cubic BAs (F-43m), O on the As site by DD-RSH-CAM => nearest-neighbour O–B distance, charge state +1 1.47 Å, off-center displacement of O (charge state +1) 0.56 Å, nearest-neighbour O–B distance, charge state 0 1.44 Å, off-center displacement of O (charge state 0) 0.63 Å, nearest-neighbour O–B distance, charge state -1 1.41 Å, off-center displacement of O (charge state -1) 0.76 Å